{"formula": "HfOsCoGa intermetallic", "sg": "F-43m, cubic", "xc": "r2SCAN", "remark": "doubtful", "formation energy [eV per atom]": -0.4}
{"formula": "tin niobium gallium nitride Sn3NbGa2N2", "sg": "P3m1, trigonal", "xc": "SevenNet-0 (machine-learned potential)", "formation energy [eV per atom]": 0.0}
{"formula": "CdHg3Se3Te", "sg": "R3m, rhombohedral", "xc": "PBEsol", "formation energy [eV per atom]": -0.3}
{"formula": "IrIn2 intermetallic", "sg": "C2/m, monoclinic", "xc": "r2SCAN", "formation energy [eV per atom]": -0.2}
{"formula": "K2TiCl2I4", "sg": "C2/m, monoclinic", "xc": "PET-OMat-S+D3(BJ) (machine-learned potential)", "formation energy [eV per atom]": -1.6}
{"formula": "BaSrSnO4", "sg": "Cmcm", "xc": "r2SCAN", "formation energy [eV per atom]": -2.6}
{"formula": "Ga2TeS4", "sg": "C2/m, monoclinic", "xc": "HSE06+D3(BJ)", "formation energy [eV per atom]": -0.6}
{"formula": "B5P2AsSb2", "sg": "C2, monoclinic", "xc": "optB86b-vdW", "formation energy [eV per atom]": 0.0}
{"formula": "TiMo3", "sg": "Immm", "xc": "PET-OMAD-S (machine-learned potential)", "formation energy [eV per atom]": -0.1}
{"formula": "lutetium aluminum silicide LuAlSi", "sg": "Cmcm, orthorhombic", "xc": "PET-OMat-S (machine-learned potential)", "formation energy [eV per atom]": -0.6}
{"formula": "Zn8SeTe7", "sg": "P-4m2", "xc": "PET-OMat-S (machine-learned potential)", "formation energy [eV per atom]": -0.5}
{"formula": "Al4PNSb2", "sg": "P-4m2, tetragonal", "xc": "HSE06", "formation energy [eV per atom]": -0.3}
{"formula": "lanthanum carbide La5C", "sg": "R-3m, rhombohedral", "xc": "PBEsol", "formation energy [eV per atom]": 0.0}
{"formula": "cadmium magnesium sulfide Cd3Mg2S5", "sg": "I-4m2, tetragonal", "xc": "HSE06", "remark": "doubtful: it includes the strain energy of another functional's geometry", "formation energy [eV per atom]": -1.1}
{"formula": "MgTiIrPt", "sg": "I-4m2", "xc": "OFR2", "formation energy [eV per atom]": -0.8}
{"formula": "Ag2HgGeS2Se2", "sg": "Fmm2, orthorhombic", "xc": "PET-OMat-S (machine-learned potential)", "formation energy [eV per atom]": -0.2}